Calculated properties

## Pt4YCa3 (I4/mmm, #139), +1.5% [001] uniaxial strain, lateral dimensions fixed
r²SCAN results
average DOS within approximately ±0.2 eV of the Fermi level: 0.301 states/eV per atom
ΔE vs. the undeformed cell: 2.017 meV/atom
uniaxial stress (+ tensile, − compressive): 1.977 GPa

## BiSr3O6 (R-3, #148), +1% [0001] uniaxial strain, lateral dimensions fixed
LDA results
remark: doubtful: the average over energy may be far from the value at the Fermi level itself, and can even change the other way
average DOS within approximately ±0.2 eV of the Fermi level: 1.121 states/eV per atom

## Ti3TaC2Ge2 (Pmm2, #25)
rSCAN results
average DOS within approximately ±0.2 eV of the Fermi level: 0.531 states/eV per atom

## Zn6NbMn (P4/mmm, #123)
r²SCAN+rVV10 results
average DOS within approximately ±0.2 eV of the Fermi level: 0.366 states/eV per atom
spin polarization near the Fermi level: -19.04 %
largest atomic spin magnetic moment: 3.512 μ_B

## Be4KAs2P (R-3m, #166), in the RbBe4As2P lattice
PBEsol results
average DOS within approximately ±0.2 eV of the Fermi level: 0.059 states/eV per atom

## InAgPd2Sc4 (R-3m, #166), under biaxial strain of -1% in the (11-20) plane
PBEsol results
average DOS within approximately ±0.2 eV of the Fermi level: 0.724 states/eV per atom
ΔE vs. the undeformed cell: 1.927 meV/atom
average in-plane normal stress (+ tensile, − compressive): -1.589 GPa

## BiFe2AlO6 (P4/mmm)
WC results
average DOS within approximately ±0.2 eV of the Fermi level: 0.441 states/eV per atom
spin polarization near the Fermi level: -34.12 %
largest atomic spin magnetic moment: 2.513 μ_B

## LaRuVSi2 (I-4m2)
r²SCAN results
average DOS within approximately ±0.2 eV of the Fermi level: 0.677 states/eV per atom
spin polarization near the Fermi level: 57.28 %
Hill shear modulus: 51.86 GPa
VRH Young's modulus: 134.9 GPa
elastic stiffness c11: 170.7 GPa
elastic stiffness c12: 74.83 GPa